Calculated properties

| formula | system | functional | remark | result |
|---|---|---|---|---|
| vapor-phase SiH2Cl2 addition to WO2Cl2 producing WO(SiH2ClO)Cl3 | - | ωB97X-D3(BJ) | - | Hirshfeld charge on the W in the product 0.72 e; Hirshfeld charge on the Si in the product 0.43 e |
| a-In–Ga–Zn–O with cation ratio In:Ga:Zn = 2:1:2 | In atom (bonded to 6 O; 3.04 Å from the defect) at interstitial H (charge -1; as a hydroxyl; nearest metals Zn at 2.4 Å, Zn at 2.4 Å, Zn at 2.6 Å, In at 2.9 Å and In at 3.0 Å) | LAK on r2SCAN geometries | such values missed their lab check, which had only other elements; a learned potential made the glass; it may ionize in a larger cell; metals trap two of the electrons, and in HSE06 such forms are almost never as stable as charge +1; includes a lasting rearrangement of the glass | quadrupole coupling C_Q of ¹¹⁵In 214 MHz |
| solid Al2(OSiMe3)2Cl4 | crystal of discrete molecules packed in P21/c, 2 f.u. in the primitive cell | PBE0-D4//rev-vdW-DF2 | the same calculation in rev-vdW-DF2 missed its lab check on differences between like compounds; melting and decomposition are ignored; this method overstates metal-organics' vapor pressures, on average over tenfold | log10 of the vapor pressure in Pa (25 °C) -0.4; log10 of the vapor pressure in Pa (50 °C) 1.0; log10 of the vapor pressure in Pa (100 °C) 3.2; log10 of the vapor pressure in Pa (150 °C) 4.8; sublimation temperature at a vapor pressure of 1 Torr 348 K |
| adsorbate-free W(110) | N atom (bonded to 3 C, and to W of the surface; one of 2 alike) of intact adsorbed 1,3-dimethylimidazol-2-ylidene, θ = 0.88 nm⁻² | r2SCAN+rVV10 | - | shortest bond length N-C 1.46 Å; longest bond length N-C 1.47 Å; bond length N-W (to the surface) 2.10 Å; height above the adsorbate-free surface's top heavy atom 2.1 Å |
| Al(CH3CH(CH2)CH3)3F/Al3Ta(110) (Al-terminated) | - | r2SCAN+rVV10//rev-vdW-DF2 | the same calculation in rev-vdW-DF2 missed its lab check | formation energy (against Al(s), CH4(g), HF(g) and H2(g)) 5.13 eV |
| gas-phase reaction GeH2I2 → GeHI2 + H | - | a collision-limit estimate on ωB97M(2)//PBE0-D3(BJ) | not checked against measurements | log10 of an upper bound on the high-pressure rate constant in s⁻¹ (200 °C) -18.6; log10 of an upper bound on the high-pressure rate constant in s⁻¹ (300 °C) -12.4; log10 of an upper bound on the high-pressure rate constant in s⁻¹ (400 °C) -8.0 |
| amorphous InGaZnO4 (cooled at 3 K/ps) | 24 Zn atoms, defect-free, quenched sample 4 | LAK on r2SCAN geometries | such values missed their lab check; a learned potential made the glass | mean size of the quadrupole coupling C_Q of ⁶⁷Zn (over all) 22.5 MHz; mean size of the quadrupole coupling C_Q of ⁶⁷Zn (over the 22 bonded to 4 O) 23.0 MHz |
| exit-channel complex of the protolysis CoCl2(g) + HI(g) → CoClI(g) + HCl(g) | spin-3/2 state | PBE0-D3(BJ)//ωB97X-D3(BJ) | not checked against measurements | enthalpy at 298 K relative to the separated reactants -53.9 kJ/mol |
| NH2/NH-terminated amorphous Si3N4 (4.3 NH2/nm², 4.3 NH/nm²) | MoO2Cl2 adsorbed on a full inhibitor layer of HCOOH (bound by HCOOH + NH2* → CHO2* + NH3; 4.3 per nm²), 1.16 nm² supercell | optB88-vdW//r2SCAN+rVV10 | not checked against measurements; one patch of a glass that a learned potential made; the slab has a lower form | molecular adsorption energy (negative if bound) -0.95 eV |
| indium phosphide (InP) | Sn_In defect, chemical potentials referenced to the elemental phases | DFT-HSE06 | not checked against measurements | formation energy with Fermi level in mid gap 0.46 eV; most stable charge with Fermi level in mid gap 1 e; formation energy with Fermi level at valence band top (charge +1) -0.24 eV |
| bare Mo(110) | surface Mo atom (bonded to 10 Mo, and to Xe of the adsorbate; level with the adsorbate-free surface's top heavy atom) beside reacted XeF2 (split into Xe (on Mo) and 2 × F (on Mo)), coverage 0.89 per nm² | r2SCAN+rVV10 | other products may be lower | shortest bond length Mo-Mo 2.65 Å; longest bond length Mo-Mo 3.16 Å; bond length Mo-Xe (to the adsorbate) 3.21 Å |
| amorphous InZnO_x (In/Zn = 1/1) | O atom (bonded to 4 Zn at 1.91 to 2.10 Å), defect-free, melt-quenched sample 2 | r2SCAN with semicore states | such values missed their lab check; a learned potential made the glass; the sign means little, as η is near 1 | quadrupole coupling C_Q of ¹⁷O 1.87 MHz |